Calculated properties

Q: What does r2SCAN+U give for triclinic K2BaV2(PO4)4 in P-1, #2 (element: Li)?
A: The mean lithium binding energy at interstitial sites is 3.25 eV, the average lithium insertion voltage is 3.25 V, the volume increase of the Li-filled structure relative to the unfilled host is 2.4 % and the energy above the convex hull of competing phases when fully loaded with lithium is 1 meV/atom.

Q: What does HSE06 give for orthorhombic PtMo2O8 in Pnnm, #58 (element: Li)?
A: The mean lithium binding energy at interstitial sites is 3.72 eV, the average lithium insertion voltage is 3.72 V, the volume increase of the Li-filled structure relative to the unfilled host is 28.5 % and the calculated Eg after Li filling is 3.49 eV.

Q: What does HSE06 give for V2O5 in P4/n (element: Li)?
A: The mean lithium binding energy at interstitial sites is 3.33 eV, the average lithium insertion voltage is 3.33 V, the volume increase of the Li-filled structure relative to the unfilled host is 9.7 %, the energy above the convex hull of competing phases when fully loaded with lithium is 42 meV/atom and the calculated Eg after Li filling is 3.22 eV.

Task: estimate the r2SCAN+U result for monoclinic FeScSi2O7 in C2, #5 (element: Li).
Answer: mean lithium binding energy at interstitial sites 2.03 eV, average lithium insertion voltage 2.03 V, volume increase of the Li-filled structure relative to the unfilled host 6.3 %, lithium uptake in atoms per formula unit 1 and energy above the convex hull of competing phases when fully loaded with lithium 67 meV/atom

Q: What does r2SCAN+rVV10 give for orthorhombic Tl2VO4(AsO4) in Amm2, #38 (element: Li)?
A: The mean lithium binding energy at interstitial sites is 2.78 eV, the average lithium insertion voltage is 2.78 V, the volume increase of the Li-filled structure relative to the unfilled host is 6.3 %, the lithium uptake in atoms per formula unit is 1 and the energy above the convex hull of competing phases when fully loaded with lithium is 92 meV/atom.

Task: estimate the r2SCAN+U result for TiV2MoO10 in P21 (element: Li).
Answer: mean lithium binding energy at interstitial sites 3.03 eV, average lithium insertion voltage 3.03 V, volume increase of the Li-filled structure relative to the unfilled host -3.2 %, lithium uptake in atoms per formula unit 1 and energy above the convex hull of competing phases when fully loaded with lithium 35 meV/atom

Q: What does HSE06 give for cubic GeSi7 in P-43m, #215 (element: Li)?
A: The mean lithium binding energy at interstitial sites is 0.13 eV, the average lithium insertion voltage is 0.13 V, the volume increase of the Li-filled structure relative to the unfilled host is 26.7 % and the calculated Eg after Li filling is 0.00 eV.

Task: estimate the HSE06 result for anatase TiO2 in I41/amd (element: Li).
Answer: mean lithium binding energy at interstitial sites 1.47 eV, average lithium insertion voltage 1.47 V, volume increase of the Li-filled structure relative to the unfilled host 6.2 % and calculated Eg after Li filling 1.36 eV